the gas-phase insertion SiCl(CH3)3 + SiF2 → CH3Si(CH3)2SiClF2 by ωB97X-D3(BJ) → Hirshfeld charge on the less positive Si at the reaction site in the product 0.30 e, Hirshfeld charge on the more positive Si at the reaction site in the product 0.39 e